Computed values

tetragonal NbCoSi(001) surface (space group P4/nmm, tetragonal), 6.2 Å thick film | r²SCAN | work function φ 3.37 eV
NiAs-type BaO (space group P63/mmc), (11-20) surface, 11.2 Å film | HSE06 | EA 0.66 eV; vs expt.: BaO (Fm-3m): electron affinity 1 eV (single crystal, approximate value, optical)